formula, space group, case, functional, remark, result
TlAu3O6, C2/m, "sheet, 2 layers", HISS, -, conduction band minimum below the vacuum level 4.42 eV
Zr2AlSi2, -, "(100) film, about 8 Å thick (on the ordered crystal's own axes), with In for the outermost Al", PBEsol, -, calculated band gap 0.00 eV
ZrPtSSe3, Pm, -, PET-OMAD-S+D3(BJ) (machine-learned potential), without LO-TO splitting, maximum zone-center phonon frequency (no LO-TO splitting) 400 cm⁻¹
ZrIr2In, I4/mmm, "(100)-oriented surface, 8.6 Å film", HSE06, -, electronic DOS in a window of about ±0.2 eV centered on the Fermi energy 0.361 states/eV per atom
Pd4Au2Cu5, C2/m, "(100) surface, 19.2 Å film", HSE06, doubtful, electronic DOS in a window of about ±0.2 eV centered on the Fermi energy 0.196 states/eV per atom
Lu3ScO6, R-3, "cadmium replacing scandium (Cd_Sc) (site 1 of 2), 1 in 4", PBEsol, -, substitutional energy 8.33 eV
NiAu3, P4/mmm, "(110) surface, 4.1 Å film", HSE03, -, net magnetic moment μ 0.21 μ_B/atom
Ca2Zn3Al, Cm, -, PBEsol, -, cell volume per atom 20.6 A^3/atom